First-principles data

According to HSE06, conduction electrons in rhombohedral PrZnPO has a Seebeck coefficient S at room temperature and doping concentration 1e+18 cm⁻³ of -557 μV/K, a Seebeck coefficient S at room temperature and doping concentration 1e+19 cm⁻³ of -361 μV/K, a Seebeck coefficient S at room temperature and doping concentration 1e+20 cm⁻³ of -187 μV/K and a Seebeck coefficient S at room temperature and doping concentration 1e+21 cm⁻³ of -60 μV/K.